Compound & Space group & measured & Functional & E$_{form}$ [eV atom⁻¹] \\
\hline
calcium metatantalate (CaTa$_{2}$O$_{6}$) & P4$_{2}$/mnm, tetragonal & - & PBE & -2.95 \\
MgTi3O5 & Cm & - & r2SCAN & -2.99 \\
Ti$_{2}$V$_{7}$O$_{11}$ (titanium vanadium oxide) & P1, triclinic & - & r2SCAN+U & -2.48 \\
EuBr2 & Pnma & EuBr2 (tetragonal, P4/n): formation enthalpy = -719.6 kJ/mol, or -2.486 eV/atom (298.15 K) & r2SCAN+rVV10 & -2.33 \\
melilite-type dibarium magnesium disilicate & - & - & r2SCAN & -3.22 \\
AcPo & Fm-3m, cubic & - & PBE & -1.17 \\
Fe$_{6}$NiZnC (iron nickel zinc carbide) & I-4m2, tetragonal & - & r2SCAN & 0.10 \\
Li$_{3}$Ni$_{4}$NbO$_{8}$ (lithium nickel niobium oxide) & C2/m, monoclinic & - & r2SCAN+U & -1.91 \\
K4Au(N3)2Cl & P-3m1 & - & r2SCAN+rVV10 & -0.53 \\
TiClF$_{3}$ & P6$_{3}$/m, hexagonal & - & r2SCAN+rVV10 & -3.23 \\
KAgCu$_{2}$Te$_{2}$ (potassium silver copper telluride) & C2/m, monoclinic & - & r2SCAN+rVV10 & -0.40 \\
thallium indium telluride (TlInTe$_{2}$) & I-42d, tetragonal & - & r2SCAN & -0.41 \\